Simulation summary

the third transition state in the aqueous cleavage of the Zr-O bond of Zr(OH)3-OSi(OH)3 (a cluster model of a silicate of Zr) by F⁻, 3 further explicit waters, etchant at 1 mol/L, a path on which the metal first binds the new group; at this point: Zr-O breaks by ωB97M-V/SMD//B3LYP-D4 -> Zr-O Wiberg bond order (bond to the leaving group) 0.04, intrinsic atomic orbital charge on the central Zr 1.82 e, intrinsic atomic orbital charge on the leaving O -0.94 e
the fourth intermediate in the aqueous cleavage of the Zr-O bond of Zr(OH)3-OZr(OH)3 (a cluster model of ZrO2) by HO2⁻ (keeping its O-O bond), 3 further explicit waters, etchant at 1 mol/L, a path on which the metal first binds the new group; at this point: with the bond whole and a new group other than water on the metal by ωB97M-V/SMD//B3LYP-D4 -> Zr-O Wiberg bond order (bond to the leaving group) 0.40, intrinsic atomic orbital charge on the central Zr 1.71 e, intrinsic atomic orbital charge on the leaving O -0.83 e